{"formula": "KLuS2", "sg": "P63/mmc", "xc": "HSE03", "CBM effective mass [m0]": 0.53}
{"formula": "SnPt3S8", "sg": "C2/m", "case": "biaxially strained by +2.4% in the (100) plane", "xc": "DFT-LDA", "CBM effective mass [m0]": 0.37}
{"formula": "InGaTe3", "sg": "P61", "xc": "DFT (PBEsol)", "CBM effective mass [m0]": 0.53}
{"formula": "HfZr2S5Te", "sg": "P1", "case": "biaxially strained by -2% in the (001) plane", "xc": "HSE06+D3", "remark": "doubtful", "CBM effective mass [m0]": 0.51}
{"formula": "SnS2", "sg": "Fd-3m", "case": "P = 3 GPa", "xc": "HSE06 hybrid DFT", "CBM effective mass [m0]": 0.38}
{"formula": "WMo2S6", "case": "2D slab, in-plane strain: +4.5%, biaxial", "xc": "rev-vdW-DF2", "CBM effective mass [m0]": 0.32}
{"formula": "BeCdSe2", "sg": "I-42d", "xc": "GLLB-SC", "CBM effective mass [m0]": 0.19}
{"formula": "ordered Ga0.625Al0.375P", "sg": "Amm2", "xc": "DFT (PBEsol)", "remark": "doubtful", "CBM effective mass [m0]": 0.36}
{"formula": "ordered Sn0.2Ge0.8S0.6Te0.4", "sg": "R3m", "xc": "r2SCAN meta-GGA", "CBM effective mass [m0]": 0.26}
{"formula": "HgB2GeO6", "sg": "R-3", "case": "-2.25% biaxial strain parallel to (11-20), zero out-of-plane strain", "xc": "DFT (PBEsol)", "CBM effective mass [m0]": 0.49}
{"formula": "In2AlAs3", "sg": "Imm2", "xc": "DFT (PBEsol)", "remark": "doubtful: the gap is so narrow that the bands may be inverted", "CBM effective mass [m0]": 0.02}
{"formula": "K3Ba6SbAs2O3", "sg": "C2/m", "xc": "HSE06 hybrid DFT", "CBM effective mass [m0]": 0.22}